Computed values

We ran DFT (r2SCAN) on Au5Li4 [I4/mmm] and found that its density is 11.49 g/cm³, its mean distance to the nearest neighbour is 2.668 Å, its lattice constant a is 8.485 Å, its lattice constant c is 4.065 Å and its mean distance from the Li site to its 12 nearest neighbours is 2.900 Å.
When orthorhombic titania [Pnma, No. 62] is calculated with WC, the calculated band gap is 3.1 eV. As measured, TiO2 (phase not stated) has a band gap of 3.0 eV (298 K).
When LuCo2As2 [I4/mmm] is calculated with DFT (r2SCAN), the density of states within about 0.2 eV of the Fermi level is 0.302 states/eV per atom, the spin polarisation near the Fermi level is 5.10 %, the largest spin moment on one atom is 0.916 μB and the orbital moment of the most magnetic element is 0.036 μB.
We ran MACE-MPA-0 (machine-learned potential) on monoclinic Fe-Pt-Ni compound Fe3Pt2Ni [C2/m, No. 12] and found that its lowest optical phonon at the zone centre (negative if imaginary) is 66.05 cm⁻¹.
We ran SevenNet-l3i5 (machine-learned potential) on tetragonal Au4SnSb (gold tin antimonide) [P4mm, No. 99] (remark: doubtful: it relaxed to a cell whose proportions differ from the given one's by over 8%) and found that its elastic constant C44 is 2.43 GPa and its Poisson's ratio (Hill average) is 0.472.
When epsilon-dititanium nitride (ε_biax = -2.4% in the (100) plane) is calculated with DFT-PBEsol (remark: doubtful: the average over energy may be far from the value at the Fermi level itself, and can even change the other way), the density of states within about 0.2 eV of the Fermi level is 0.476 states/eV per atom.
When tetragonal ZnAl2SiN4 [I-42m, No. 121] is calculated with DD-r2SCANH, the calculated smallest direct gap is 5.490 eV.
When rhombohedral aluminium carbide [R-3m, No. 166] (+2.4% shear deformation between [1-100] and [11-20]) is calculated with hybrid DFT (HSE06) (remark: doubtful), the mean electron effective mass is 0.34 electron masses.
We ran OFR2 on orthorhombic Co4Hf2Si3Ge [Amm2, No. 38] (remark: doubtful: it includes the strain energy of another functional's geometry) and found that its formation energy is -0.7 eV per atom.
When orthorhombic Sr2Cu2O5 (strontium copper oxide) [Pbam, No. 55] is calculated with MVS, the density of states within about 0.4 eV of the Fermi level is 0.631 states/eV per atom.
When tetragonal Hf2AgAs4 (hafnium silver arsenide) [P-4m2, No. 115] is calculated with DFT-PBEsol, the density of states within about 0.2 eV of the Fermi level is 0.177 states/eV per atom.
We ran DFT-PBEsol on monoclinic gallium antimonate [C2/m, No. 12] (+0.75% shear deformation between [010] and [001]) and found that its energy relative to the unstrained cell is 0.121 meV/atom and its shear stress is 0.328 GPa.